Relaxed structures from a DFT study of N on Si's site at the C core of the Lomer edge dislocation in SiC (F-43m)

They can include metastable forms and reference structures, such as a clean host or a free molecule. Learned potentials proposed many of the starting structures, and made any amorphous part.

The defect in the dipole's cell (C280NSi279, charge -1), relaxed in r2SCAN:
560
Lattice="15.3561 -15.482 -1.5404 15.3562 15.482 1.5401 0 0 12.3218" pbc="T T T"
Si 15.263 -13.821 -0.002
C 13.837 -12.659 -0.007
C 16.936 -12.729 -0.002
Si 15.738 -9.402 -0.002
Si 18.822 -9.445 0.001
Si 12.726 -9.326 -0.011
Si 9.728 -9.208 -0.009
C 20.427 -8.356 0.003
C 14.267 -8.27 -0.005
C 17.306 -8.309 0
C 8.19 -8.193 -0.005
C 11.266 -8.206 -0.007
Si 6.65 -5.158 -0.003
Si 9.727 -5.157 -0.005
Si 12.736 -5.068 -0.005
Si 15.734 -4.988 -0.001
Si 18.823 -4.949 0.004
Si 21.967 -4.881 0.008
Si 25.117 -4.879 0.009
C 8.188 -4.173 -0.004
C 5.178 -4.056 -0.002
C 11.198 -4.055 -0.005
C 14.167 -3.905 -0.003
C 17.218 -3.861 0.001
C 20.343 -3.791 0.007
C 26.742 -3.784 0.01
C 23.543 -3.689 0.012
Si 7.038 -1.034 -0.003
Si 9.34 -1.035 -0.004
Si 4.173 -0.674 -0.001
Si 12.206 -0.674 -0.002
Si 1.119 -0.581 0.001
Si 15.264 -0.58 0
Si 18.381 -0.514 0.004
Si 28.732 -0.516 0
Si 21.611 -0.352 0.023
Si 25.562 -0.299 0.058
N 24.85 2.303 1.27
C 26.196 2.977 1.433
C 15.043 -14.908 1.538
Si 14.044 -11.578 1.532
Si 17.106 -11.636 1.538
C 18.748 -10.565 1.54
C 15.642 -10.499 1.535
C 12.636 -10.41 1.509
Si 8.189 -7.181 1.534
Si 11.271 -7.185 1.533
Si 14.283 -7.199 1.534
Si 17.322 -7.195 1.54
Si 20.433 -7.205 1.544
Si 23.542 -7.208 1.545
C 6.642 -6.174 1.536
C 9.734 -6.173 1.534
C 12.776 -6.117 1.534
C 15.784 -6.085 1.538
C 18.865 -6.078 1.543
C 21.987 -6.038 1.547
Si 8.188 -3.17 1.536
Si 5.25 -3.013 1.538
Si 11.127 -3.012 1.536
Si 14.046 -2.819 1.538
Si 17.102 -2.758 1.541
Si 20.26 -2.666 1.546
Si 26.823 -2.659 1.55
C 6.771 -2.045 1.537
C 9.604 -2.045 1.536
C 3.926 -1.757 1.539
C 12.45 -1.756 1.537
C 15.471 -1.67 1.539
C 18.567 -1.613 1.543
C 28.521 -1.61 1.541
Si 6.225 1.437 1.539
Si 10.149 1.436 1.539
Si 3.026 1.598 1.54
Si 13.34 1.597 1.539
Si 16.44 1.659 1.54
Si 27.545 1.739 1.532
Si 19.482 1.751 1.543
C 8.183 2.411 1.54
C 4.765 2.655 1.54
C 11.602 2.656 1.539
C 14.778 2.756 1.539
C 17.848 2.825 1.54
C 20.778 3.027 1.547
C 23.723 3.213 1.494
Si 6.619 5.943 1.543
Si 9.753 5.943 1.543
Si 12.905 6.037 1.541
Si 15.989 6.081 1.54
Si 19.003 6.155 1.542
Si 22.014 6.266 1.538
C 8.186 7.108 1.545
C 11.3 7.128 1.544
C 14.421 7.176 1.542
C 17.462 7.213 1.541
C 20.471 7.267 1.54
Si 18.997 10.41 1.54
Si 12.905 10.536 1.545
Si 15.998 10.493 1.542
C 14.514 11.623 1.543
C 17.566 11.576 1.54
Si 23.542 -2.533 1.554
C 21.781 -1.478 1.556
C 25.308 -1.465 1.553
Si 22.347 2.05 1.576
Si 26.424 4.045 3.038
Si 15.3 -13.823 3.079
C 13.898 -12.66 3.076
C 16.957 -12.728 3.079
Si 15.737 -9.403 3.074
Si 18.822 -9.445 3.08
Si 12.718 -9.338 3.058
Si 9.727 -9.215 3.07
C 20.427 -8.356 3.083
C 14.261 -8.277 3.067
C 17.305 -8.309 3.078
C 8.19 -8.2 3.07
C 11.265 -8.211 3.069
Si 6.649 -5.159 3.075
Si 9.726 -5.157 3.074
Si 12.736 -5.068 3.074
Si 15.733 -4.988 3.077
Si 18.822 -4.949 3.083
Si 21.967 -4.881 3.088
Si 25.119 -4.881 3.089
C 8.187 -4.173 3.076
C 5.178 -4.056 3.077
C 11.197 -4.055 3.075
C 14.166 -3.905 3.077
C 17.217 -3.861 3.08
C 20.342 -3.792 3.086
C 26.745 -3.789 3.088
C 23.545 -3.693 3.091
Si 7.036 -1.034 3.077
Si 9.338 -1.035 3.077
Si 4.17 -0.674 3.079
Si 12.203 -0.674 3.078
Si 1.11 -0.58 3.079
Si 15.254 -0.581 3.08
Si 18.353 -0.516 3.083
Si 28.704 -0.515 3.08
Si 21.52 -0.372 3.099
Si 25.495 -0.362 3.091
C 5.89 0.378 3.079
C 10.482 0.378 3.078
C 2.786 0.515 3.08
C 13.582 0.516 3.078
C 16.67 0.575 3.081
C 19.761 0.668 3.084
C 27.278 0.662 3.08
C 22.717 1.039 3.142
Si 8.185 3.578 3.081
Si 4.899 3.761 3.081
Si 11.471 3.762 3.08
Si 14.615 3.849 3.08
Si 17.67 3.912 3.08
Si 20.629 4.08 3.08
Si 23.59 4.222 3.066
C 6.59 4.781 3.082
C 9.778 4.781 3.082
C 12.976 4.921 3.08
C 16.077 4.99 3.079
C 19.073 5.096 3.078
C 22.053 5.222 3.052
C 25.071 5.263 3.07
Si 11.294 8.278 3.084
Si 14.406 8.289 3.082
Si 17.447 8.283 3.08
Si 20.464 8.292 3.077
C 9.742 9.446 3.087
C 12.863 9.408 3.084
C 15.946 9.398 3.081
C 18.958 9.361 3.079
Si 14.63 12.725 3.083
Si 17.687 12.662 3.08
C 16.261 13.813 3.08
C 24.214 0.91 3.317
C 15.062 -14.908 4.62
Si 14.066 -11.569 4.613
Si 17.117 -11.633 4.619
C 18.754 -10.563 4.621
C 15.657 -10.493 4.617
C 12.668 -10.381 4.606
Si 8.187 -7.184 4.61
Si 11.272 -7.186 4.609
Si 14.283 -7.2 4.609
Si 17.323 -7.195 4.619
Si 20.433 -7.204 4.624
Si 23.542 -7.208 4.626
C 6.641 -6.177 4.614
C 9.733 -6.176 4.612
C 12.776 -6.118 4.612
C 15.784 -6.086 4.615
C 18.865 -6.077 4.623
C 21.988 -6.038 4.627
Si 8.188 -3.171 4.616
Si 5.249 -3.013 4.617
Si 11.127 -3.013 4.616
Si 14.044 -2.82 4.618
Si 17.098 -2.759 4.622
Si 20.256 -2.671 4.63
Si 26.826 -2.671 4.634
Si 23.545 -2.538 4.635
C 6.771 -2.045 4.617
C 9.604 -2.046 4.617
C 3.927 -1.757 4.619
C 12.448 -1.756 4.617
C 15.468 -1.67 4.62
C 18.561 -1.613 4.624
C 28.521 -1.612 4.623
C 21.77 -1.487 4.635
C 25.318 -1.494 4.643
Si 6.23 1.437 4.62
Si 10.145 1.436 4.619
Si 3.039 1.598 4.62
Si 13.331 1.598 4.619
Si 16.419 1.659 4.622
Si 27.627 1.746 4.614
Si 19.435 1.753 4.626
C 8.184 2.41 4.62
C 4.772 2.655 4.621
C 11.598 2.656 4.619
C 14.765 2.758 4.62
C 17.816 2.828 4.622
C 20.695 3.047 4.632
C 26.359 3.027 4.605
C 23.538 3.311 4.634
Si 6.619 5.944 4.623
Si 9.752 5.943 4.623
Si 12.904 6.038 4.621
Si 15.987 6.081 4.62
Si 19.001 6.153 4.618
Si 22.02 6.249 4.602
C 8.186 7.109 4.625
C 11.299 7.128 4.624
C 14.42 7.177 4.621
C 17.462 7.213 4.619
C 20.476 7.258 4.608
Si 18.997 10.41 4.618
Si 12.907 10.533 4.625
Si 15.998 10.492 4.621
C 14.514 11.622 4.622
C 17.566 11.575 4.62
Si 22.241 2.081 4.65
Si 24.806 2.056 4.66
Si 12.737 -9.318 6.144
Si 9.729 -9.202 6.148
C 11.271 -8.204 6.149
Si 26.468 4.091 6.142
Si 15.311 -13.821 6.159
C 13.912 -12.653 6.157
C 16.965 -12.726 6.16
Si 15.746 -9.397 6.156
Si 18.827 -9.443 6.161
C 20.43 -8.355 6.164
C 14.275 -8.264 6.151
C 17.312 -8.306 6.16
C 8.187 -8.192 6.153
Si 6.649 -5.161 6.155
Si 9.726 -5.159 6.153
Si 12.736 -5.069 6.153
Si 15.732 -4.99 6.157
Si 18.821 -4.951 6.165
Si 21.966 -4.883 6.17
Si 25.119 -4.884 6.171
C 8.187 -4.175 6.155
C 5.178 -4.058 6.157
C 11.197 -4.057 6.155
C 14.166 -3.906 6.157
C 17.216 -3.863 6.161
C 20.339 -3.795 6.17
C 26.748 -3.796 6.174
C 23.543 -3.696 6.174
Si 7.038 -1.036 6.158
Si 9.338 -1.036 6.157
Si 4.175 -0.675 6.16
Si 12.202 -0.674 6.158
Si 1.121 -0.583 6.16
Si 15.253 -0.582 6.16
Si 18.356 -0.518 6.164
Si 28.726 -0.518 6.162
Si 21.549 -0.37 6.173
Si 25.53 -0.374 6.179
C 5.894 0.378 6.16
C 10.481 0.378 6.159
C 2.794 0.515 6.16
C 13.581 0.516 6.159
C 16.668 0.575 6.162
C 19.763 0.67 6.166
C 27.321 0.669 6.163
C 22.727 1.062 6.189
C 24.358 1.059 6.219
Si 8.186 3.579 6.161
Si 4.904 3.762 6.161
Si 11.468 3.763 6.161
Si 14.608 3.851 6.161
Si 17.657 3.917 6.162
Si 20.606 4.099 6.167
Si 23.542 4.283 6.163
C 6.593 4.782 6.163
C 9.778 4.782 6.162
C 12.972 4.922 6.161
C 16.068 4.993 6.161
C 19.054 5.108 6.164
C 22.014 5.266 6.157
C 25.071 5.268 6.152
Si 11.295 8.278 6.165
Si 14.406 8.289 6.162
Si 17.446 8.283 6.159
Si 20.465 8.287 6.151
C 9.742 9.445 6.168
C 12.864 9.407 6.165
C 15.946 9.398 6.161
C 18.959 9.359 6.155
Si 14.63 12.724 6.162
Si 17.688 12.661 6.159
C 16.262 13.812 6.16
C 15.064 -14.906 7.7
Si 14.073 -11.563 7.694
Si 17.121 -11.632 7.7
C 18.757 -10.562 7.702
C 15.662 -10.49 7.698
C 12.682 -10.366 7.686
Si 8.187 -7.179 7.693
Si 11.274 -7.182 7.691
Si 14.288 -7.195 7.694
Si 17.325 -7.193 7.702
Si 20.434 -7.204 7.706
Si 23.542 -7.208 7.708
C 6.64 -6.174 7.696
C 9.734 -6.173 7.694
C 12.779 -6.116 7.694
C 15.788 -6.083 7.698
C 18.867 -6.077 7.706
C 21.988 -6.037 7.71
Si 8.188 -3.172 7.696
Si 5.251 -3.015 7.698
Si 11.127 -3.014 7.696
Si 14.045 -2.821 7.699
Si 17.099 -2.76 7.703
Si 20.257 -2.668 7.71
Si 26.827 -2.667 7.713
Si 23.541 -2.539 7.715
C 6.772 -2.047 7.697
C 9.604 -2.047 7.697
C 3.929 -1.758 7.7
C 12.448 -1.758 7.698
C 15.468 -1.671 7.7
C 18.562 -1.614 7.705
C 28.526 -1.613 7.704
C 21.773 -1.482 7.715
C 25.314 -1.482 7.724
Si 6.234 1.437 7.7
Si 10.145 1.436 7.7
Si 3.045 1.598 7.7
Si 13.331 1.597 7.7
Si 16.419 1.66 7.702
Si 19.439 1.755 7.705
Si 27.645 1.757 7.697
Si 22.254 2.086 7.717
Si 24.831 2.088 7.726
C 8.185 2.41 7.701
C 4.776 2.655 7.701
C 11.598 2.657 7.7
C 14.765 2.758 7.7
C 17.817 2.83 7.702
C 20.701 3.048 7.708
C 26.385 3.05 7.689
C 23.543 3.325 7.706
Si 6.621 5.944 7.704
Si 9.752 5.944 7.704
Si 12.903 6.039 7.703
Si 15.983 6.084 7.702
Si 18.994 6.161 7.703
Si 22.001 6.277 7.694
C 8.187 7.109 7.706
C 11.299 7.129 7.705
C 14.417 7.179 7.704
C 17.455 7.217 7.702
C 20.461 7.275 7.697
Si 18.998 10.407 7.697
Si 12.908 10.531 7.708
Si 15.999 10.491 7.701
C 14.515 11.621 7.703
C 17.568 11.574 7.699
Si 15.311 -13.82 9.239
C 13.914 -12.652 9.236
C 16.964 -12.726 9.239
Si 15.744 -9.398 9.239
Si 18.825 -9.444 9.243
Si 12.737 -9.313 9.227
Si 9.729 -9.197 9.226
C 20.429 -8.356 9.245
C 14.275 -8.263 9.235
C 17.31 -8.307 9.242
C 8.187 -8.189 9.234
C 11.271 -8.201 9.231
Si 6.649 -5.159 9.238
Si 9.727 -5.158 9.235
Si 12.737 -5.069 9.236
Si 15.734 -4.988 9.24
Si 18.824 -4.948 9.247
C 8.188 -4.174 9.237
C 5.178 -4.057 9.239
C 11.198 -4.056 9.236
C 14.167 -3.906 9.239
C 17.218 -3.861 9.243
Si 7.039 -1.036 9.238
Si 9.34 -1.036 9.237
Si 4.176 -0.676 9.24
Si 12.203 -0.675 9.239
Si 1.123 -0.583 9.241
Si 15.256 -0.582 9.241
Si 18.36 -0.516 9.245
Si 28.729 -0.516 9.242
C 5.895 0.378 9.24
C 10.482 0.377 9.239
C 2.796 0.515 9.241
C 13.583 0.515 9.239
C 16.672 0.575 9.241
C 19.768 0.671 9.244
C 27.325 0.675 9.24
Si 8.187 3.579 9.242
Si 4.906 3.762 9.242
Si 11.47 3.763 9.241
Si 14.611 3.851 9.241
Si 17.661 3.916 9.243
Si 20.613 4.098 9.246
Si 26.485 4.113 9.216
Si 23.545 4.302 9.232
C 6.594 4.782 9.243
C 9.779 4.782 9.243
C 12.973 4.921 9.242
C 16.07 4.992 9.242
C 19.058 5.106 9.244
C 22.013 5.276 9.237
C 25.077 5.28 9.228
Si 11.294 8.279 9.248
Si 14.405 8.29 9.245
Si 17.445 8.284 9.243
Si 20.46 8.293 9.24
C 12.863 9.409 9.25
C 15.944 9.399 9.243
C 18.955 9.363 9.241
Si 14.633 12.722 9.243
Si 17.69 12.659 9.24
C 16.266 13.811 9.241
Si 21.967 -4.88 9.252
Si 25.117 -4.879 9.253
C 20.343 -3.789 9.252
C 26.74 -3.78 9.26
C 23.545 -3.688 9.257
Si 21.553 -0.364 9.254
Si 25.533 -0.358 9.26
C 22.728 1.071 9.261
C 24.358 1.073 9.27
C 9.742 9.446 9.252
C 26.402 3.067 10.746
C 15.057 -14.907 10.779
Si 14.055 -11.568 10.776
Si 17.111 -11.634 10.781
C 18.751 -10.564 10.783
C 15.651 -10.494 10.78
C 12.67 -10.37 10.767
Si 8.189 -7.179 10.777
Si 11.272 -7.183 10.775
Si 14.285 -7.196 10.778
Si 17.324 -7.194 10.783
Si 20.434 -7.205 10.786
Si 23.542 -7.208 10.788
C 6.642 -6.174 10.779
C 9.735 -6.173 10.776
C 12.777 -6.116 10.777
C 15.786 -6.084 10.781
C 18.866 -6.077 10.785
C 21.988 -6.038 10.789
Si 8.189 -3.171 10.777
Si 5.251 -3.013 10.779
Si 11.128 -3.013 10.777
Si 14.047 -2.819 10.78
Si 17.103 -2.757 10.784
Si 20.262 -2.661 10.793
Si 26.82 -2.646 10.803
Si 23.541 -2.524 10.799
C 6.772 -2.046 10.778
C 9.605 -2.046 10.778
C 3.928 -1.757 10.781
C 12.45 -1.757 10.779
C 15.472 -1.67 10.781
C 18.569 -1.612 10.786
C 28.526 -1.609 10.785
C 21.785 -1.47 10.799
C 25.299 -1.429 10.824
Si 6.233 1.437 10.781
Si 10.147 1.436 10.78
Si 3.044 1.598 10.781
Si 13.335 1.597 10.78
Si 16.428 1.659 10.782
Si 19.453 1.754 10.785
Si 27.649 1.762 10.773
Si 22.277 2.093 10.8
Si 24.85 2.127 10.766
C 8.185 2.41 10.782
C 4.775 2.655 10.782
C 11.6 2.656 10.78
C 14.77 2.757 10.781
C 17.827 2.827 10.782
C 20.716 3.045 10.788
C 23.55 3.344 10.768
Si 6.62 5.944 10.785
Si 9.753 5.943 10.785
Si 12.904 6.038 10.783
Si 15.987 6.082 10.783
Si 18.999 6.157 10.786
Si 22.008 6.272 10.781
C 8.187 7.108 10.787
C 11.3 7.128 10.786
C 14.42 7.177 10.784
C 17.46 7.215 10.784
C 20.466 7.272 10.784
Si 18.997 10.41 10.781
Si 12.905 10.537 10.791
Si 15.998 10.492 10.783
C 14.515 11.622 10.785
C 17.567 11.575 10.782
C 5.892 0.378 12.321
C 10.484 0.378 12.32
C 2.791 0.515 12.321
C 13.588 0.515 12.32
C 16.685 0.575 12.322
C 19.802 0.671 12.323
C 27.325 0.667 12.313
C 22.832 1.095 12.35
Si 8.186 3.578 12.323
Si 4.901 3.761 12.323
Si 11.472 3.762 12.321
Si 14.616 3.849 12.322
Si 17.67 3.912 12.323
Si 20.629 4.086 12.331
Si 26.47 4.111 12.281
Si 23.559 4.288 12.313
C 6.592 4.781 12.324
C 9.779 4.781 12.324
C 12.976 4.92 12.322
C 16.077 4.99 12.322
C 19.071 5.098 12.326
C 22.027 5.26 12.327
C 25.074 5.283 12.303
Si 11.294 8.279 12.327
Si 14.406 8.289 12.325
Si 17.447 8.284 12.323
Si 20.463 8.293 12.323
C 9.742 9.446 12.33
C 12.863 9.408 12.328
C 15.945 9.399 12.324
C 18.957 9.362 12.322
Si 14.631 12.724 12.324
Si 17.689 12.661 12.322
C 16.264 13.813 12.322
C 24.449 1.234 12.399
